First-principles data

| crystal | system | functional | remark | isotropic ²⁹Si hyperfine coupling a [MHz] | axial ²⁹Si hyperfine coupling b (A∥ = a + 2b) [MHz] |
|---|---|---|---|---|---|
| silicon | point defect Mg_Si, charge +1, spin 3/2, about Td symmetry, nucleus: Si with 4 Si at 2.35 to 2.36 Å, 5.93 Å from the atom with the most spin, mean of 12 alike | r2SCAN on HSE06 geometries | a mean over unlike nuclei or directions; the isotropic part lacks core polarization | -5.24 | -1.64 |
| beta-silicon nitride | H_i-Mg_Si, charge 0, spin 1/2, about Cs symmetry, nucleus: Si with 4 N at 1.72 to 1.74 Å, 1.74 Å from the atom with the most spin | PBEsol on HSE06 geometries | the isotropic part lacks core polarization | 18.9 | -0.20 |
| 4H-silicon carbide | point defect O_i, 4H polytype, charge +1, spin 1/2, about Cs symmetry, nucleus: Si with 4 C at 1.81 to 1.87 Å, 1.81 Å from the atom with the most spin, mean of 2 alike | HSE06 | the isotropic part lacks core polarization | 34.0 | 1.30 |
| low quartz (silica) | v_Si-As_Si, charge 0, spin 1/2, about C1 symmetry, nucleus: Si with 4 O at 1.61 to 1.62 Å, 3.12 Å from the atom with the most spin | PBEsol on HSE06 geometries | the isotropic part lacks core polarization | 0.16 | -0.40 |